{"formula": "amorphous InGaZnO4 (cooled at 3 K/ps)", "case": "O atom (bonded to 1 In, 1 Ga and 1 Zn; 2.85 Å from the defect) at an O vacancy holding two H (charge +2; as one H on metal and a hydroxyl; the missing O was bonded to 1 In, 1 Ga and 1 Zn; nearest metals In at 2.0 Å, Ga at 2.0 Å, Zn at 2.5 Å, Zn at 2.9 Å and Ga at 2.9 Å)", "xc": "r2SCAN", "remark": "not checked against measurements; a learned potential made the glass; without the cell's charged background, about 0.2 eV higher per unit of positive charge; with the core hole its sign may differ", "initial-state chemical shift of the O 1s binding energy from its mean in the defect-free film [eV]": 0.31, "initial-state ΔBE(O 1s) vs. the same atom without the defect [eV]": 0.00}